Simulation summary

r2SCAN gives Y<sub>12</sub>Al<sub>7</sub>As in I4/mcm, #140 an Y 4d PDOS at E<sub>F</sub> (states/eV/Y atom) of 0.58, an Al 3p PDOS at E<sub>F</sub> (states/eV/Al atom) of 0.14, an As 4s PDOS at E<sub>F</sub> (states/eV/As atom) of 0.002 and an As 4p PDOS at E<sub>F</sub> (states/eV/As atom) of 0.11.
r2SCAN gives Ti<sub>2</sub>AlB<sub>2</sub> in Cmmm, #65 a Ti 3d PDOS at E<sub>F</sub> (states/eV/Ti atom) of 0.65, an Al 3p PDOS at E<sub>F</sub> (states/eV/Al atom) of 0.086 and a B 2p PDOS at E<sub>F</sub> (states/eV/B atom) of 0.067.
r2SCAN predicts that AuZnGa in F-43m, #216 has an Au 5d PDOS at E<sub>F</sub> (states/eV/Au atom) of 0.083, a Zn 3d PDOS at E<sub>F</sub> (states/eV/Zn atom) of 0.009, a Ga 4s PDOS at E<sub>F</sub> (states/eV/Ga atom) of 0.090 and a Ga 4p PDOS at E<sub>F</sub> (states/eV/Ga atom) of 0.53.
r2SCAN predicts that Ni9Ge2S2 in I-4m2 has a Ni 3d PDOS at E<sub>F</sub> (states/eV/Ni atom) of 0.61, a Ge 4s PDOS at E<sub>F</sub> (states/eV/Ge atom) of 0.022, a Ge 4p PDOS at E<sub>F</sub> (states/eV/Ge atom) of 0.17 and a S 3p PDOS at E<sub>F</sub> (states/eV/S atom) of 0.48.
r²SCAN+rVV10 predicts that BaSn2Bi2 in R-3m has a Ba 5d PDOS at E<sub>F</sub> (states/eV/Ba atom) of 0.008, a Sn 5s PDOS at E<sub>F</sub> (states/eV/Sn atom) of 0.009, a Sn 5p PDOS at E<sub>F</sub> (states/eV/Sn atom) of 0.023, a Bi 6s PDOS at E<sub>F</sub> (states/eV/Bi atom) of 0.003 and a Bi 6p PDOS at E<sub>F</sub> (states/eV/Bi atom) of 0.023.
r2SCAN predicts that EuPdSb in Pnma, #62 has a Eu 5d PDOS at E<sub>F</sub> (states/eV/Eu atom) of 0.33, a Eu 4f PDOS at E<sub>F</sub> (states/eV/Eu atom) of 1.24, a Pd 4d PDOS at E<sub>F</sub> (states/eV/Pd atom) of 0.32, a Sb 5s PDOS at E<sub>F</sub> (states/eV/Sb atom) of 0.026 and a Sb 5p PDOS at E<sub>F</sub> (states/eV/Sb atom) of 0.48.
r2SCAN predicts that Cs<sub>3</sub>ZnSn<sub>4</sub> in Pmmn, #59 has a Zn 3d PDOS at E<sub>F</sub> (states/eV/Zn atom) of 0.005, a Sn 5s PDOS at E<sub>F</sub> (states/eV/Sn atom) of 0.009 and a Sn 5p PDOS at E<sub>F</sub> (states/eV/Sn atom) of 0.48.
r2SCAN gives YMn2Ga4 in I4/mmm an Y 4d PDOS at E<sub>F</sub> (states/eV/Y atom) of 0.65, a Mn 3d PDOS at E<sub>F</sub> (states/eV/Mn atom) of 0.52, a Ga 4s PDOS at E<sub>F</sub> (states/eV/Ga atom) of 0.032 and a Ga 4p PDOS at E<sub>F</sub> (states/eV/Ga atom) of 0.17.